{"formula": "bare monoclinic HfO2(-111)", "case": "C atom (in C4H12HfN2; bonded to 3 H and N; one of 4 alike) of the adsorbed product of the step Hf(NMe2)3* → Hf(NMe2)2* + NMe2* (earlier: Hf(NMe2)4 dissociates at its bond to NMe2), coverage 0.76 per nm²", "xc": "r2SCAN on r2SCAN+rVV10 geometries", "remark": "the product may have lower forms", "Bader charge of C (ground state) [e]": 0.26, "Bader charge of C (with the core hole, counting its charge) [e]": -0.82, "adsorbate's gain of Bader electrons with the core hole (which overstates the charge transfer)": 0.18, "range of the initial-state C 1s shifts over the like atoms (highest less lowest) [eV]": 0.08}
{"formula": "hexagonal La2O3", "sg": "P-3m1", "case": "Ge on La's site next to a vacancy of La, charge -2, atom: O with 1 Ge at 1.76 Å and 3 La at 2.53 to 3.06 Å, 1.8 Å from the defect", "xc": "HSE06 ΔSCF on r2SCAN geometries", "remark": "such values missed their lab check", "core-level O 1s binding-energy shift (relative to the same site in the perfect crystal) [eV]": 0.85, "core-level O 1s binding-energy shift (relative to the mean over O's sites in the perfect crystal) [eV]": 0.98}
{"formula": "MoC", "sg": "P-6m2", "case": "(11-20) surface, WC-type structure, 16.0 Å slab, relaxed in the 1×1 cell, cut between atomic planes 1.46 Å apart, with Mo and C outermost on both sides, for the Mo atom 1.37 Å below the outermost atom", "xc": "r²SCAN", "outward displacement from the bulk site [Å]": -0.01, "lateral displacement from the bulk site [Å]": 0.01, "Bader charge [e]": 1.38, "shortest Mo-C distance [Å]": 2.145}
{"formula": "gaseous WCl5(NHtBu)", "case": "name: (tert-butylamido)pentachlorotungsten", "xc": "binary-encounter-Bethe (BEB) theory on Hartree-Fock orbitals with an ωB97M-V threshold", "remark": "not checked against measurements", "total electron-impact ionization cross section at 10 eV [Å²]": 0.0236, "total electron-impact ionization cross section at 12 eV [Å²]": 0.347, "total electron-impact ionization cross section at 15 eV [Å²]": 2.82, "total electron-impact ionization cross section at 20 eV [Å²]": 9.80, "total electron-impact ionization cross section at 30 eV [Å²]": 20.0, "total electron-impact ionization cross section at 50 eV [Å²]": 28.7}
{"formula": "surface-hydroxylated anatase TiO2(001) (4.7 OH_t/nm²)", "case": "surface Ti atom (bonded to 6 O; 1.4 Å below the adsorbate-free surface's top heavy atom) beside intact adsorbed HfCl4, at a coverage of 0.78/nm²", "xc": "HSE06 ΔSCF on r2SCAN+rVV10 geometries", "remark": "its lab check passed, but had no case like this; the real surface's full reconstruction is left out; its calibration, in a metal, may not carry over; less sure for a transition metal in a compound", "core-level Ti 2p3/2 binding energy (from the vacuum level of the adsorbate-free surface, calibrated to one measured line) [eV]": 463.34}
{"formula": "aqueous H2O2 oxidation, with HF participating, of the Ge–Si bond in a cluster mimicking SiGe (GeH(OH)2-SiH3)", "case": "multi-step oxidation pathway, 3 extra explicit waters, 1 mol L⁻¹ pre-associated etchant", "xc": "r2SCAN-D4/SMD//B3LYP-D4", "remark": "this method missed its lab check", "Gibbs energy of the reactant complex relative to the separated reactants (25 °C) [kJ/mol]": 5.0, "Gibbs energy of the first transition state relative to the separated reactants (Si-F forms, Ge-Si breaks and 4 H transfers, 25 °C) [kJ/mol]": 45.0, "Gibbs energy of the first intermediate relative to the separated reactants (with the bond broken and nothing in its place, 25 °C) [kJ/mol]": 12.5, "Gibbs energy of the second intermediate relative to the separated reactants (with the bond broken and nothing in its place, 25 °C) [kJ/mol]": 6.8, "Gibbs energy of the third transition state relative to the separated reactants (2 H transfers, 25 °C) [kJ/mol]": 10.1, "Gibbs energy of the third intermediate relative to the separated reactants (with the bond broken and nothing in its place, 25 °C) [kJ/mol]": 8.0}
{"formula": "CrF3(01-12) surface at its five-coordinated site", "case": "reaction Cr* + 3 F* → Cr vacancy + CrF3(g) at a top Cr atom (originally bonded to 5 F), surface unit cell of 1.27 nm²", "xc": "r2SCAN+rVV10", "remark": "not checked against measurements; includes a rearrangement of the surface", "desorption energy of the etch product [eV]": 6.18}
{"formula": "non-crystalline SiO2 with free OH at an areal density of 1.4 nm⁻²", "case": "etch step (*O)3Si(OH) + HCl(g) → (*O)2SiCl(OH) + *OH (HCl breaking the Si-O back bond), Si center with Si-O distances of 1.62, 1.63, 1.65 and 1.66 Å before reaction, 1.66 Å bond cleaved, 1.45 nm² simulation cell", "xc": "RPBE//r2SCAN+rVV10", "remark": "not checked against measurements; one patch of a glass that a learned potential made; one site of one small amorphous model; the surface is metastable, as it has a lower form", "adsorption energy before reaction (negative if bound) [eV]": -0.05, "reaction energy (from the separated reactants to the product) [eV]": -0.55}
{"formula": "gallium(III) antimonide (GaSb)", "sg": "#216", "case": "[210] tensile deformation with full transverse and shear relaxation", "xc": "r²SCAN", "shortest Ga-Sb distance (among the unstrained crystal's neighbours, at the highest stress) [Å]": 2.67, "longest Ga-Sb distance (among the unstrained crystal's neighbours, at the highest stress) [Å]": 2.89}
{"formula": "beta-trisilicon tetranitride", "sg": "#176", "case": "Ir at the Si position, charge -1, spin 1, about Cs symmetry, nucleus: N with 3 Si at 1.71 to 1.75 Å, 4.51 Å from the atom with the most spin, mean of 2 alike", "xc": "HSE", "remark": "the ground state is unsure", "isotropic ¹⁴N hyperfine coupling a [MHz]": 2.08, "axial ¹⁴N hyperfine coupling b (A∥ = a + 2b) [MHz]": 0.33, "quadrupole coupling eQVzz/h of ¹⁴N [MHz]": -2.33, "field-gradient asymmetry η": 0.30, "net spin on the atom (in its Voronoi cell) [electrons]": 0.012, "net s spin on the atom (in its PAW sphere) [electrons]": 0.001}
{"formula": "bare (111)-oriented silver surface", "case": "ordered monolayer of the phosphonic acid C6H6F9O3P (R-PO(OH)2 → RPO3H* + ½ H2, R = 1H,1H,2H,2H-perfluorohexyl), molecular coverage 2.78 nm⁻², 1 per periodic cell", "xc": "rev-vdW-DF2", "remark": "this kind of calculation missed its lab check; such changes were mostly too negative", "change in work function on coating [eV]": 1.05}
{"formula": "bare (110)-oriented molybdenum surface", "case": "C atom (bonded to 2 H, N and C; one of 4 alike) of intact adsorbed Hf(NEtMe)4, at a coverage of 0.65/nm²", "xc": "r2SCAN on r2SCAN+rVV10 geometries", "Bader charge of C (ground state) [e]": 0.32, "Bader charge of C (with the core hole, counting its charge) [e]": -0.76, "adsorbate's gain of Bader electrons with the core hole (which overstates the charge transfer)": 0.56, "range of the initial-state C 1s shifts over the like atoms (highest less lowest) [eV]": 0.48}
{"formula": "4H-carborundum", "sg": "#186", "case": "Re at the Si position, 4H polytype, charge 0, spin 1/2, on the hexagonal site of Si, about Cs symmetry, nucleus: Si with 4 C at 1.86 to 1.89 Å, 3.11 Å from the atom with the most spin", "xc": "r2SCAN on HSE06 geometries", "remark": "a mean over unlike nuclei or directions; the isotropic part lacks core polarization", "isotropic ²⁹Si hyperfine coupling a [MHz]": -22.5, "axial ²⁹Si hyperfine coupling b (A∥ = a + 2b) [MHz]": -3.22}
{"formula": "bare rutile SnO2(110)", "case": "ordered monolayer of the phosphonic acid C6H6F9O3P (R-PO(OH)2 → RPO3H* + H*, R = 1H,1H,2H,2H-perfluorohexyl, H* on a surface anion)", "xc": "BEEF-vdW on rev-vdW-DF2 geometries", "remark": "this kind of calculation missed its lab check; sensitive to the slab's thickness; at one density or more, a proton has passed between the heads, so the equation gives their average form; at one density or more, protons moved, so the layer isn't quite the equation's product", "packing density with the lowest energy per molecule (out of 1.86, 2.33 and 3.11) [molecules/nm²]": 1.86}
{"formula": "amorphous In-Zn oxide (In:Zn = 5:1)", "case": "O atom (neighbours In at 2.04 Å (which has 5 O), In at 2.08 Å (5 O), In at 2.20 Å (6 O)), defect-free, quenched sample 5, 1 eV broadening, energy scale calibrated to ZnO's measured peak", "xc": "LAK with a full core hole on r2SCAN geometries", "remark": "such values missed their lab check; a learned potential made the glass", "peak energy of the O K-edge absorption (5th of 5 peaks) [eV]": 547.0}
{"formula": "monoclinic (P21/c) Hf0.5Zr0.5O2 with Al on 3.12% of the cation sites and P on 3.12% of the cation sites", "case": "stress-free, one quasi-random Hf15Zr15AlPO64 cell", "xc": "r2SCAN+rVV10", "effective coordination number of P": 4.0, "mean bond length of P [Å]": 1.557, "effective coordination number of O": 3.2, "mean bond length of O [Å]": 2.082}
{"formula": "Si", "sg": "Fd-3m", "case": "Te on Si's site at the perfect screw dislocation, Burgers vector 1/2⟨110⟩, line along ⟨110⟩, core structure: glide set, reconstructed with a double period, one defect per 15.4 Å of line", "xc": "HSE06 on r2SCAN geometries", "remark": "the same calculation in r2SCAN missed its lab check", "binding energy to the dislocation (positive if they attract, Fermi level 0.22 eV above the valence band) [eV]": 0.44, "binding energy to the dislocation (positive if they attract, Fermi level 0.95 eV above the valence band) [eV]": 1.28}
{"formula": "hexagonal gallium mononitride", "case": "As at the N position complexed with Sc at the Ga position, charge +2, spin 1, about Cs symmetry, nucleus: Ga with 4 N at 1.95 to 1.96 Å, 3.51 Å from the atom with the most spin", "xc": "DD-PBE0 on HSE06 geometries", "remark": "the isotropic part lacks core polarization", "isotropic ⁶⁹Ga hyperfine coupling a [MHz]": -13.3, "axial ⁶⁹Ga hyperfine coupling b (A∥ = a + 2b) [MHz]": -0.43}
{"formula": "reaction MoH(Cp)* → MoH* + (Cp)* on Mo/Si-terminated tetragonal MoSi2(110)", "xc": "rev-vdW-DF2", "remark": "the saddle has no imaginary mode on a rigid slab", "Mo-C distance in the transition state (breaking bond) [Å]": 3.25, "net Bader charge on the adsorbate in the transition state [e]": -0.69, "zero-point correction to the forward barrier [eV]": -0.07}
{"formula": "reaction Sc(Me-amd)Cp2* → ScCp2* + Me-amd* on Al/Sc-terminated Al3Sc(111) precovered with 10.3 Sc per nm²", "case": "2.03 nm² cell, Me-amd: N,N'-dimethylacetamidinate", "xc": "RPBE//rev-vdW-DF2", "remark": "the barrier may be far too high, as the path may not begin at the reactant's lowest pose; it binds differently on the clean surface; the clean surface's value is doubtful", "energy of the transition state less that on the clean surface, both relative to the gas [eV]": -1.16}
{"formula": "Cu", "sg": "Fm-3m", "case": "Ni-Cl pair (Ni on Cu's site and Cl on Cu's site), 108-site supercell", "xc": "PBEsol on rescaled r2SCAN geometries", "remark": "the same calculation in r2SCAN missed its lab check on indium's pairs in Cu and Ag", "binding energy (of the most stable configuration found, positive if they attract) [eV]": 0.027}
{"formula": "gaseous ScOBr", "case": "name: bromooxoscandium", "xc": "G0W0@ωB97X-D3(BJ)//ωB97X-D3(BJ)", "remark": "not checked against measurements", "binding energy of occupied level 1 (counted from the highest, with levels of like energy grouped) [eV]": 10.0, "binding energy of occupied level 2 (counted from the highest, with levels of like energy grouped) [eV]": 10.3, "binding energy of occupied level 3 (counted from the highest, with levels of like energy grouped) [eV]": 10.6, "binding energy of occupied level 4 (counted from the highest, with levels of like energy grouped) [eV]": 11.0, "binding energy of occupied level 5 (counted from the highest, with levels of like energy grouped) [eV]": 11.5, "binding energy of occupied level 6 (counted from the highest, with levels of like energy grouped) [eV]": 22.6}
{"formula": "dipalladium silicide (Pd2Si)", "sg": "#189", "case": "vacancy-assisted Sb migration, on the Pd sublattice, in a pair with one Pd vacancy", "xc": "optB86b-vdW on r2SCAN geometries", "remark": "not checked against measurements; the host rearranges differently round the pair and the lone vacancy", "solute-vacancy binding energy (positive if they attract) [eV]": 0.45}
{"formula": "amorphous InGaZnO_x (In/Ga/Zn molar ratio 1/2/1)", "case": "Ga atom (bonded to 4 O; 3.76 Å from the defect) at interstitial H (charge -1; as a hydroxyl; nearest metals Zn at 2.5 Å, Zn at 2.5 Å, Ga at 2.6 Å, Ga at 2.6 Å and Ga at 2.9 Å)", "xc": "LAK on r2SCAN geometries", "remark": "such values missed their lab check; a learned potential made the glass; metals trap two of the electrons, and in HSE06 such forms are almost never as stable as charge +1; includes a lasting rearrangement of the glass", "quadrupole coupling C_Q of ⁷¹Ga [MHz]": 14.1}
{"formula": "t-HfO2:Er (P42/nmc) with 6.25% Er on the cation sublattice and 1.56% charge-compensating V_O on the O sublattice", "case": "on a (001) polar-phase template at 0% epitaxial strain, in its own energetically favored orientation, one Hf30Er2O63 quasirandom configuration", "xc": "r2SCAN+rVV10", "remark": "this method missed its lab check; the tetragonal cell is distorted, and is tetragonal only on average", "energy relative to the polar Pca21 film [meV per formula unit]": 48.3}
{"formula": "perovskite BaZrO3 with 1 Bi for Ba and 1 Na for Ba in 8 formula units", "case": "lowest arrangement found, stress-free, space group Pm, pseudocubic axes a ≤ b ≤ c", "xc": "GGA-PBEsol", "remark": "the same calculation in PBEsol on the r2SCAN+rVV10 structure missed its lab check", "optical permittivity along a": 5.01, "optical permittivity along b": 4.94, "optical permittivity along c": 4.92}
{"formula": "perovskite SrZrO3 with 1 Zr replaced by C in a supercell of 8 formula units", "case": "unstressed P1 phase", "xc": "r2SCAN+rVV10", "remark": "not checked against measurements", "share of O in the valence band edge": 0.95, "share of Zr in the conduction band edge": 0.85, "share of Sr in the conduction band edge": 0.08, "share of O in the conduction band edge": 0.07}
{"formula": "the aqueous cleavage of the Ge-O bond of Ge(OH)3-OGe(OH)3 (a cluster model of GeO2) by acid hydrolysis with H3O⁺", "case": "2 further explicit waters, etchant at 1 mol/L, an alternative to the lowest path found, associative path", "xc": "LC-ωPBE-D3(BJ)/SMD//B3LYP-D4", "remark": "this method missed its lab check; probably too high, as the hydronium must stay beside the bond", "Gibbs energy barrier at 25 °C (largest rise from the reactants or any minimum reached first) [kJ/mol]": 59.4}
{"formula": "ZrB2", "sg": "P6/mmm", "case": "Cl migration by the interstitial mechanism", "xc": "r²SCAN", "remark": "not checked against measurements", "migration barrier for diffusion in three dimensions (without zero-point energy) [eV]": 1.15, "migration barrier for diffusion in three dimensions (with zero-point energy) [eV]": 1.12}
{"formula": "diamond-cubic germanium", "sg": "#227", "case": "vacancy complexed with the F interstitial, at the measured lattice, charge 0, spin 1/2, about Cs symmetry, nucleus: Ge with 4 Ge at 2.45 Å, 6.15 Å from the atom with the most spin", "xc": "PBEsol on HSE06 geometries", "remark": "sensitive to the k-mesh", "net spin on the atom (in its Voronoi cell) [electrons]": 0.024}
{"formula": "hafnium(IV) silicate (HfSiO4)", "sg": "#141", "case": "Al at the Si position complexed with B at the Si position, charge -1, spin 1/2, about Cs symmetry, nucleus: O with 1 B at 1.62 Å and 2 Hf at 2.31 to 2.36 Å, with the most spin", "xc": "r2SCAN on HSE06 geometries", "quadrupole coupling eQVzz/h of ¹⁷O [MHz]": -10.9, "net spin on the atom (in its Voronoi cell) [electrons]": 0.732}
{"formula": "the gas-phase addition W((CH3)3CN)2(N(CH3)2)2 + H2O → W((CH3)3CNH)((CH3)3CN)(N(CH3)2)2(OH)", "xc": "transition-state theory with Eckart tunneling on ωB97M-V//ωB97X-D3(BJ)", "remark": "not checked against measurements; may be far slower at low pressure", "log10 of the rate constant in cm³ molecule⁻¹ s⁻¹ (100 °C, high-pressure limit)": -19.4, "log10 of the rate constant in cm³ molecule⁻¹ s⁻¹ (200 °C, high-pressure limit)": -18.5, "log10 of the rate constant in cm³ molecule⁻¹ s⁻¹ (300 °C, high-pressure limit)": -17.7, "log10 of the rate constant in cm³ molecule⁻¹ s⁻¹ (400 °C, high-pressure limit)": -17.2}